Computed values

intermetallic ReFeNi2 (space group C2/m) / r²SCAN / volume 12.2 Å³/atom
copper palladium telluride (CuPdTe3) (space group R-3m), spin polarisation off / r²SCAN+rVV10 / volume 25.1 Å³/atom
copper chromium tin selenide (CuCrSnSe4) (space group Imma) / r²SCAN / volume 22.1 Å³/atom
bismuth scandium fluoride (BiSc2F3) (space group P2/m) / r²SCAN+rVV10 / volume 19.8 Å³/atom